Computed values

Calculations on Nb at the Σ7 (321)[-111] symmetric tilt grain boundary in bcc Mo (substituting on the most open Mo site, one solute atom per 0.93 nm²) with DFT (r2SCAN) (remark: this method missed its lab check) yield an impurity segregation energy with respect to the substitutional position in bulk Mo (negative = attractive) of -0.28 eV.